Simulation summary

amorphous Si0.88Mg0.12O0.595N0.857 by r2SCAN+rVV10 (remark: a learned potential made the glass; this method failed its lab check; its conductivities tend to be low) -> Allen-Feldman thermal conductivity at room temperature 1.22 W/m·K, α(300 K) 0.590 mm²/s
amorphous As5Se68S27 (at.%) by r2SCAN+rVV10 (remark: a learned potential made the glass; this method failed its lab check; its conductivities tend to be low) -> Allen-Feldman thermal conductivity at room temperature 0.127 W/m·K, α(300 K) 0.0985 mm²/s
amorphous Ta91Ti9 oxide by r2SCAN+rVV10 (remark: a learned potential made the glass; this method failed its lab check; its conductivities tend to be low) -> Allen-Feldman thermal conductivity at room temperature 0.689 W/m·K, α(300 K) 0.310 mm²/s
amorphous Ge9Si10As27Se54 (at.%) by r2SCAN+rVV10 (remark: a learned potential made the glass; this method failed its lab check; its conductivities tend to be low) -> Allen-Feldman thermal conductivity at room temperature 0.141 W/m·K, α(300 K) 0.109 mm²/s
amorphous (SiO2)0.693(Al2O3)0.307 by r2SCAN+rVV10 (remark: a learned potential made the glass; this method failed its lab check; its conductivities tend to be low) -> Allen-Feldman thermal conductivity at room temperature 0.967 W/m·K, α(300 K) 0.501 mm²/s
amorphous Hf75Lu25 oxide by r2SCAN+rVV10 (remark: a learned potential made the glass; this method failed its lab check; its conductivities tend to be low) -> Allen-Feldman thermal conductivity at room temperature 0.797 W/m·K, α(300 K) 0.319 mm²/s
amorphous (In2O3)0.342(SiO2)0.362(GeO2)0.295 by r2SCAN+rVV10 (remark: a learned potential made the glass; this method failed its lab check; its conductivities tend to be low) -> Allen-Feldman thermal conductivity at room temperature 0.632 W/m·K, α(300 K) 0.281 mm²/s
amorphous Hf0.76Al0.18La0.06O1.276N0.403 by r2SCAN+rVV10 (remark: a learned potential made the glass; this method failed its lab check; its conductivities tend to be low) -> Allen-Feldman thermal conductivity at room temperature 0.782 W/m·K, α(300 K) 0.320 mm²/s
amorphous (Al2O3)0.582(Na2O)0.236(SiO2)0.182 by r2SCAN+rVV10 (remark: a learned potential made the glass; this method failed its lab check; its conductivities tend to be low) -> Allen-Feldman thermal conductivity at room temperature 1.09 W/m·K, α(300 K) 0.482 mm²/s
amorphous (Al2O3)0.505(Lu2O3)0.297(TiO2)0.198 by r2SCAN+rVV10 (remark: a learned potential made the glass; this method failed its lab check; its conductivities tend to be low) -> Allen-Feldman thermal conductivity at room temperature 0.880 W/m·K, α(300 K) 0.361 mm²/s
amorphous Si48N52 (at.%, 2.982 g/cc) by r2SCAN+rVV10 (remark: a learned potential made the glass; this method failed its lab check; its conductivities tend to be low) -> Allen-Feldman thermal conductivity at room temperature 1.34 W/m·K, α(300 K) 0.648 mm²/s
amorphous (ZnO)0.813(Al2O3)0.099(SnO2)0.088 by r2SCAN+rVV10 (remark: a learned potential made the glass; this method failed its lab check; its conductivities tend to be low) -> Allen-Feldman thermal conductivity at room temperature 0.730 W/m·K, α(300 K) 0.281 mm²/s